Computed values

the reaction Rh(acac)3* → Rh(CH3C(O)CHC(CH2)O)(acac)2* + H* on Rh(111) precovered with 5.7 CO per nm², 1.57 nm² cell, acac: acetylacetonate by RPBE//rev-vdW-DF2 (remark: any barrier to entering the layer is left out) -> ETS relative to the gas-phase reactant 3.19 eV
H2O* → OH* + H* on Ir(111) precovered with 13.6 F/nm², 1.03 nm² cell by rev-vdW-DF2 (remark: this method missed its lab check on clean surfaces' barriers; any barrier to entering the layer is left out) -> ETS relative to the gas-phase reactant -0.07 eV
dissociation of adsorbed CH3NH2 to adsorbed CH3NH and H on Sc/Si-terminated ScSi(010) (unit cell with c < a < b) by r²SCAN+rVV10//rev-vdW-DF2 (remark: the same calculation in rev-vdW-DF2 missed its lab check) -> ETS relative to the gas-phase reactant -0.18 eV
the reaction SiBr2I2* → SiBrI2* + Br* on Si-terminated tetragonal MoSi2(112) by RPBE//rev-vdW-DF2 (remark: the barrier may be far too high, as the path may not begin at the reactant's lowest pose; the saddle is mainly another motion than the bond's breaking) -> ETS relative to the gas-phase reactant 0.52 eV
the reaction Ru(acac)2(CO)2* → Ru(acac)2(CO)* + CO* on Ru(0001) precovered with 1.9 acac per nm², 1.59 nm² cell, acac: acetylacetonate by rev-vdW-DF2 (remark: this method missed its lab check on clean surfaces' barriers; the saddle has no imaginary mode on a rigid slab; any barrier to entering the layer is left out) -> ETS relative to the gas-phase reactant -1.62 eV
Si2H6* → SiH3SiH2* + H* on Mo(110) precovered with 8.0 O/nm², 1.12 nm² cell by optB88-vdW//rev-vdW-DF2 (remark: the same calculation in rev-vdW-DF2 missed its lab check on clean surfaces' barriers; the layer rearranges into a higher form than its reference, and a lower one may exist) -> ETS relative to the gas-phase reactant -1.85 eV
decomposition of adsorbed SiCl3OC(CH3)(CHC(CH3)(O)) to adsorbed acetylacetonate and adsorbed SiCl3 on the silicon-terminated (111) surface of NiSi2, acac: acetylacetonate by rev-vdW-DF2 (remark: this method missed its lab check; only an estimate, as no saddle converged) -> ETS relative to the gas-phase reactant -0.47 eV
reaction HiPr-amd* → iPr-amd* + H* on Al/Co-terminated CoAl(110), HiPr-amd: N,N'-diisopropylacetamidine, iPr-amd: N,N'-diisopropylacetamidinate by rev-vdW-DF2 (remark: this method missed its lab check) -> ETS relative to the gas-phase reactant -1.01 eV
breakdown of SiF3CH3 already adsorbed on tungsten (110) into CH3* and SiF3* by RPBE//rev-vdW-DF2 (remark: DFT didn't follow the whole path) -> ETS relative to the gas-phase reactant 1.22 eV
the reaction cyclo[CH2CH2CH2CH2CH2CH2]* → cyclo[CH2CH2CH2CH2CH2CH]* + H* on Si-terminated Mo3Si(110) by RPBE//rev-vdW-DF2 (remark: the barrier may be too low, as DFT didn't follow the whole path) -> ETS relative to the gas-phase reactant 1.87 eV
cyclo[CH2CH2CH2CH2CH2](ads) → cyclo[CH2CH2CH2CH2CH](ads) + H(ads) on the mixed Ru/Si-terminated (110) surface of CsCl-structured RuSi by RPBE//rev-vdW-DF2 -> ETS relative to the gas-phase reactant 1.59 eV
decomposition of adsorbed Al(iPr-amd)(C2H5)2 to adsorbed Al(C2H5)2 and adsorbed N,N'-diisopropylacetamidinate on the NiAl(110) surface terminated by both aluminum and nickel, iPr-amd: N,N'-diisopropylacetamidinate by RPBE//rev-vdW-DF2 (remark: a much lower path may exist; DFT didn't follow the whole path) -> ETS relative to the gas-phase reactant 2.70 eV
conversion of surface-bound SiH3OC(CH3)(CHC(CH3)(O)) to surface-bound SiH2OC(CH3)(CHC(CH3)(O)) plus one H adatom on the silicon-terminated (011) face of IrSi (b the shortest axis, c the longest) by rev-vdW-DF2 (remark: this method missed its lab check; the saddle has no imaginary mode on a rigid slab; it probably has a faster way to split; the saddle is mainly another motion than the bond's breaking) -> ETS relative to the gas-phase reactant -1.82 eV
surface step SiCl3OC(CH3)(CHC(CH3)(O))* → acac* + SiCl3* on the Co/Si-terminated CoSi(100) surface, acac: acetylacetonate by optB88-vdW//rev-vdW-DF2 (remark: the same calculation in rev-vdW-DF2 missed its lab check; only an estimate, as no saddle converged) -> ETS relative to the gas-phase reactant -1.47 eV
reaction Ta((CH3)3CN)(N(CH3)2)3* → Ta((CH3)3CN)(N(CH3)2)2* + N(CH3)2* on Al-terminated Al3Ta(110) by RPBE//rev-vdW-DF2 -> ETS relative to the gas-phase reactant 0.77 eV
decomposition of chemisorbed or physisorbed AlH2Cl to surface-bound AlHCl and H on Al/Ir-terminated IrAl(110) by rev-vdW-DF2 (remark: this method missed its lab check) -> ETS relative to the gas-phase reactant -3.50 eV
H transfer from adsorbed HCN to the Si/Ti-terminated C54-TiSi2(131) surface (unit cell with a < b < c) to give CN* and H* by optB88-vdW//rev-vdW-DF2 (remark: the same calculation in rev-vdW-DF2 missed its lab check) -> ETS relative to the gas-phase reactant -1.29 eV
elementary step CH3C(CH2)CH3* + * → CH3C(CH)CH3* + H* on TaSi2(10-12) with Si termination by RPBE//rev-vdW-DF2 -> ETS relative to the gas-phase reactant 0.90 eV